First-principles data

MS-PBEl run on rhombohedral BiFeO3 in R3c, Te substituting for Fe, 1 in 8 finished: net μ_spin per cell = 4.002 Bohr magnetons, largest atomic spin magnetic moment = 3.928 Bohr magnetons
DFT (LDA) run on TaSi2 (tantalum silicide) in P3_112, Al_Ta defect, substituted fraction x = 1/9 (remark: doubtful: it includes the strain energy of another functional's geometry) finished: substitution energy E_sub = 3.03 eV
DFT-HSE06 run on MgZn2N2 (magnesium zinc nitride) in P-3m1, (10-11) surface plane, slab thickness = 12.8 Å finished: theoretical VBM–CBM gap = 1.29 eV
PET-MAD-S 1.6 (machine-learned potential) run on Li4MgZnCd2As4 in I-42m finished: heat of formation = -0.68 eV/atom
DFT-HSE06 run on intermetallic MgTaRh2 (100) surface in I4/mmm, slab thickness = 4.2 Å finished: N(E) within ~0.2 eV of EF = 0.613 states/eV per atom
DFT-r2SCAN run on Ni6Zn2Ge (nickel zinc germanide) in P-62m, Ge_Ni^{0} defect (12-fold site), supercell of 27 atoms finished: N(E) within ~0.4 eV of EF = 0.738 states/eV per atom
DFT-r2SCAN run on VMoC in Pca21, P substituting for C, 1 in 8 finished: lattice parameter a = 5.978 angstrom, b-axis lattice constant = 4.623 angstrom, lattice parameter c = 5.220 angstrom, average distance from the dopant site to its 6 nearest neighbors = 2.268 angstrom, per-atom volume change ΔV/V0 = 3.769 %
DFT-HSE06 run on Nb9AlB17 (niobium aluminum boride) in Cm, dopant pair: middle (remark: doubtful: it includes the strain energy of another functional's geometry) finished: defect–defect interaction energy (negative if attractive) = -0.463 eV
DFT-HSE06 run on intermetallic Pd4Cu5 (110) surface in I4/mmm, slab thickness = 11.3 Å finished: work function Φ = 4.64 eV
HSE06+D3 run on Pt3SeS5 in Cm, sheet, 1 layer finished: cleaving energy = 0.34 J/m^2
DFT-PBEsol run on HfTi4NbN6 (hafnium titanium niobium nitride) in P4mm, vanadium atom occupying a Hf lattice site, substituted fraction x = 1/4 finished: substitution energy E_sub = 1.24 eV
PET-OMat-S (machine-learned potential) run on KCsSiH6 in F-43m finished: bulk modulus B = 15 GPa
DFT-r2SCAN run on intermetallic TiNi3Zn2 (110) surface in P4/mmm, slab thickness = 7.7 Å finished: N(E) within ~0.2 eV of EF = 0.646 states/eV per atom
DFT-PBEsol run on chalcopyrite SnZnSb2, Nb_Sn defect, substituted fraction x = 1/8 (remark: doubtful: the moment doesn't fit the electron count, so bands are partly filled on this k-mesh) finished: net μ_spin per cell = 0.750 Bohr magnetons, largest atomic spin magnetic moment = 0.480 Bohr magnetons
DFT (LDA) run on Cs2TlMnCl6 in Fm-3m, neutral Mn vacancy, 40-atom cell finished: N(E) within ~0.4 eV of EF = 0.071 states/eV per atom, DOS spin polarization near EF = 51.55 %, net μ_spin per cell = 14.94 Bohr magnetons, largest atomic spin magnetic moment = 4.620 Bohr magnetons
DFT-HSE06 run on intermetallic Au3Ag4, (001) surface slab, slab thickness of about 12 Å finished: theoretical VBM–CBM gap = 0.00 eV